SrLi2GeS2Se2 (No. 5)
functional: PBEsol
E_f: -1.21 eV per atom

Ba2Au3 (No. 166)
functional: PBEsol
bulk elastic modulus: 40 GPa

Nb3WO8 (Pm-3m), +2.4% uniaxial strain along [111]
functional: SevenNet-l3i5 (machine-learned potential)
cell volume per atom: 10.8 Å3/atom

Cd2Zn (No. 12)
functional: WC
density of states N(E) averaged over approximately EF ± 0.2 eV: 0.303 states/eV per atom

Mg2Zn3S3Te2 (No. 160)
functional: PBEsol
lowest zone-center optical phonon frequency (negative if imaginary): 27.47 cm-1
direction-averaged lattice contribution to the thermal conductivity at 300 K: 5.118 W/m·K
phonon thermal conductivity perpendicular to the c-axis at 300 K: 6.315 W/m·K
average lattice thermal conductivity of the isotopically pure crystal at 300 K: 5.297 W/m·K

AgGa3As2Se2 (No. 115)
functional: PBEsol
bulk elastic modulus: 64 GPa

MgZnO2 (No. 115), -3% biaxial strain in the (001) plane
functional: MS2
cell volume per atom: 11.6 Å3/atom

Pt2Au3 (No. 166), -2% biaxial strain in the (0001) plane
functional: PBEsol
calculated E_gap: 0.00 eV

MgHf4InN2 (No. 187)
functional: PBEsol
C33: 211.7 GPa
C44: 82.13 GPa
polycrystalline Poisson's ratio ν (Hill average): 0.242
isotropic aggregate VP: 4.751 km s⁻¹
polycrystalline transverse sound velocity: 2.773 km s⁻¹
Debye temperature from elastic constants: 358.4 K

GeSiN2O (Cc)
functional: PBEsol
cell volume per atom: 12.9 Å3/atom

ZrSn2Se6 (C2/m)
functional: rVV10
bulk elastic modulus: 35 GPa

ZnSiSe3 (No. 148)
functional: optB86b-vdW
remark: doubtful: it includes the strain energy of another functional's geometry
E_f: -0.36 eV per atom

Mo3Cu2Al3 (No. 156)
functional: r2SCAN
theoretical density: 6.714 g/cm^3
mean nearest-neighbour distance: 2.520 angstrom
lattice parameter along the a axis: 4.267 angstrom
c-axis lattice parameter: 7.778 angstrom
Mo-site bond distance averaged over the first neighbor shell: 2.820 angstrom

CoNi5 (No. 65)
functional: PET-OMat-S (machine-learned potential)
lowest zone-center optical phonon frequency (negative if imaginary): 183.4 cm-1

SnGe5 (Imm2), +3% biaxial strain in the (010) plane
functional: r2SCAN
remark: without LO-TO splitting
ω_max(Γ): 269 cm-1

In3Ga2AlP6 (No. 25)
functional: HSE06
calculated Eg (direct): 2.084 eV